RPBE predicts that an isolated V adatom on Rh(111) (remark: the same calculation in r2SCAN+rVV10 missed its lab check on barriers) has an adatom migration barrier for hopping in the most favourable direction of 0.373 eV.